Crystal  Symmetry  System  Method  Computed band gap [eV]
orthorhombic niobium titanium vanadium oxide (Nb2TiVO8)  Cmmm  (100) face, film 9.9 angstroms in thickness  r²SCAN  0.0
orthorhombic Ca3ZnPS2Cl  Immm  -  HSE  1.2